Computed values

| Crystal | Space group | Theory | Formation enthalpy [eV atom⁻¹] |
|---|---|---|---|
| Ni2Cu8Zn | C2/m | r2SCAN | -0.02 |